DFT results

| Crystal | Symmetry | Case | Functional | Hole mass (harmonic mean over directions) [m_e] |
|---|---|---|---|---|
| PbGeZn2O4 | P4mm | superlattice with 1/1 periodicity | LDA | 0.833 |